YScO3 (space group R3c)
functional: r²SCAN, from the elastic constants
longitudinal sound speed of a polycrystal: 7.44 km/s
shear sound speed of a polycrystal: 4.06 km/s
Debye temperature from the elastic constants: 574 K